First-principles data

[HSE06 with r2SCAN's spin-orbit shift] 2D heterostructure HfSe3/ZrSSe: calculated energy gap of ZrSSe = 1.38 eV, calculated energy gap of HfSe3 = 1.05 eV